| formula | space group | case | method | remark | result |
|---|---|---|---|---|---|
| zinc-blende SiC | - | Mo dopant on a Si site (Mo_Si), 3C polytype, charge +1, spin 1/2, about D2d symmetry, nucleus: C with 4 Si at 1.87 to 1.89 Å, 4.77 Å from the atom with the most spin, mean of 8 alike | r²SCAN on HSE06 geometries | in a test radical the isotropic part was over 25% off the all-electron value | ¹³C isotropic hyperfine parameter a_iso 3.41 MHz; dipolar ¹³C hyperfine coupling constant T (A∥ = a_iso + 2T) 0.41 MHz |
| bare Rh(111) | - | ordered monolayer of the alcohol C10H5F17O (R-OH → RO* + ½ H2, R = 1H,1H,2H,2H-perfluorodecyl), 2.68 molecules per nm², 1 per cell | r²SCAN+rVV10 on rev-vdW-DF2 geometries | not checked against measurements | energy change per molecule on reaction of the gas with the uncoated surface (negative if energy is released) -1.26 eV; substrate workfunction (WF) before SAM deposition 5.24 eV |
| reaction TiCpCl3* + H* → TiCpCl2* + HCl* on Si-terminated TiSi(210) (axes b < c < a) | - | - | optB88-vdW//rev-vdW-DF2 | the same calculation in rev-vdW-DF2 missed its lab check; only an estimate, as no saddle converged | E_a relative to separately adsorbed reactants 1.64 eV |
| aminated monoclinic HfO2(001) slab with 3.8 NH2 and 3.8 OH per nm², both in bridge sites | - | F atom (in F2N; bonded to N; F-N 1.44 Å) of reacted NF3 (split into F2N (on N) and F (on Hf)), coverage 0.95 per nm² | r²SCAN on r²SCAN+rVV10 geometries | the surface is metastable, as it has a lower form; other products may be lower; less sure, as electrons probably drifted into a level that the hole pulls down | Bader atomic charge q(F) in the core-hole final state, hole charge counted 0.16 e; increase in the adsorbate's Bader electron population with the core hole (an overestimate of the charge transfer) 0.41 |
| vacancy-compensated Al-doped ZnO in the layered hexagonal phase, kept flat, with 8.33% Al and 4.17% vacancies per cation site | - | stress-free, one quasi-random Zn42Al4O48 cell | r²SCAN+rVV10 | - | lattice constant a 3.399 Å; lattice parameter c 4.397 Å |
| Mo1 P1 | P-6m2, no. 187 | Bi in solid solution, rich limits set by the pure elements or spontaneous vacancies, ignoring other compounds | PBEsol on r²SCAN geometries | the same calculation in r2SCAN missed its lab check | Mo-rich equilibrium activation enthalpy of diffusion via V_P, with its most stable site as the zero of energy 4.08 eV; equilibrium activation energy for diffusion by the P vacancy mechanism, relative to its most stable site (P-rich limit) 5.79 eV |
| Si adatom on freestanding monolayer 1T-SnS2 | - | - | r²SCAN+rVV10 with spin–orbit coupling | at one charge the adatom has sunk in, nearly as a split interstitial; the same atoms are lower as another defect; such values missed their lab check | charge-state transition level (2+/1+) referenced to the VBM -0.06 eV; charge-state transition level (2+/1+) under the CBM 2.02 eV; (+2/+1) charge transition level relative to the vacuum level -7.17 eV; charge-state transition level (1+/0) referenced to the VBM 2.12 eV; donor ionization energy (1+/0) -0.16 eV; (+1/0) charge transition level relative to the vacuum level -4.99 eV |
| Mg1 Se4 Zn3 | P-43m, no. 215 | Co interstitial (Co_i), an ordered alloy | r2SCAN | - | Bader charge of the Co atom in charge state +2 0.75 e; Bader charge of the Co atom in charge state +1 0.50 e; Bader charge of the Co atom in charge state 0 0.23 e |
| H2O2 adsorbed on Ir(111) precovered with 9.7 O per nm² | - | 1.03 nm² cell | rev-vdW-DF2 | the layer rearranges into a higher form than its reference, and a lower one may exist; the search may have missed a lower arrangement of the layer | d(O_ads–Ir_surf), shortest 2.24 Å; oxygen–hydrogen bond length in the adsorbate 0.99 Å; internal O-O bond length of the adsorbate 1.47 Å |
| monolayer GaSe-type AlSe on a polar monolayer of α-In2Se3-type Ga2Se3 | - | 1×1 on 1×1 cells, the polar layer strained to fit, the polar layer's dipole away from GaSe-type AlSe, which lies on its sixfold side | HSE06-D3(BJ) on r²SCAN+rVV10 geometries | not checked against measurements | electrostatic potential step ΔV (upper minus lower vacuum) -1.292 V |
| aqueous deprotonation reaction [Ce(C6H6O7)(H2O)6]⁺ → [Ce(C6H5O7)(H2O)6] + H⁺ | - | ligand, in any protonation state: citrate | LC-ωPBE-D3(BJ)/SMD//B3LYP-D4 with no outer waters and a literature proton hydration energy | the same calculation in ωB97M-V/SMD missed its lab check; the method's mean absolute error on like measurements is 4.1 log units | dissociation constant (pKa, 25 °C) 5.7 |
| Ge(SiH3)3-H + ClO⁻ reaction (Ge-H oxidation in water, cluster model of SiGe) | - | 3 further explicit waters, etchant at 1 mol/L, one-step oxidation | ωB97M-V/SMD//B3LYP-D4 | this method missed its lab check; the change with temperature is unreliable; B3LYP-D4 and ωB97M-V disagree, so the saddle may be misplaced; only the oxidant's O transfer was searched, and its Cl transfer may be much faster; ωB97M-V's barriers for Ge and SiGe are far above those from measured etch rates | effective activation Gibbs energy at 80 °C (maximum rise above the lowest preceding minimum, reactants included) 121.9 kJ mol⁻¹; log₁₀(k_TST/s⁻¹) per bond (80 °C, [etchant] = 1 M) -5.2 |